DFT results

Q: What does hybrid DFT (HSE06) give for ZnBeSi2N4 (Pmc21, orthorhombic)?
A: The calculated smallest direct band-gap energy Eg,dir is 5.03 eV, the calculated density is 4.18 g/cm3 and the formation energy with respect to competing phases is 61 meV per atom.

Task: estimate the DFT (r2SCAN) result for cesium graphite (CsC8) (P6/mmm, hexagonal).
Answer: calculated density 2.96 g/cm3, atomisation energy per atom 6.92 eV per atom and DOS at the Fermi level 0.214 per eV per atom

Task: estimate the DFT (r2SCAN) result for calcium scandate (CaSc2O4) (Fd-3m, cubic).
Answer: modulus of rigidity (G) 52 GPa and Young's modulus (Y) 139 GPa

Q: What does DFT (r2SCAN) give for OsPd11Au4Sn16(01-11) surface (P-3m1, trigonal)?
A: The specific surface energy is 1.00 J/m².

Task: estimate the B3LYP result for PbCu16Si7O24 (Pm, monoclinic).
Answer: volume per atom 13.8 Å³/atom

Task: estimate the DFT (r2SCAN) result for TbTaC2 (R-3m, rhombohedral) (remark: 4f levels left out).
Answer: calculated band gap Eg 0.00 eV

Task: estimate the r²SCAN+rVV10 result for Lu2BiScS6 (C2/m, monoclinic).
Answer: E_f -1.73 eV per atom

Q: What does r²SCAN+rVV10 give for AgZnGaTe3(100) surface (Cm, monoclinic) (remark: may be polar)?
A: The specific surface energy is 0.48 J/m².

Q: What does G0W0 from r²SCAN give for Ca4Ta2O9 (P-3c1)?
A: The calculated smallest vertical QP gap minus fundamental QP gap (G₀W₀ without e–h interaction) is 0.00 eV.

Task: estimate the DFT (r2SCAN) result for CaY2Sb3 (Immm, orthorhombic).
Answer: net magnetic moment μ 0.00 Bohr magnetons per atom

Task: estimate the DFT (r2SCAN) result for ScIn2F7(100) surface (Cm, monoclinic).
Answer: specific surface energy 0.30 J/m²

Task: estimate the r²SCAN+rVV10 result for CdSiN2(100) surface (Pna21, orthorhombic) (against: water).
Answer: E_vac − E_VBM (semilocal DFT) 5.62 eV and electron affinity (semilocal DFT) 3.49 eV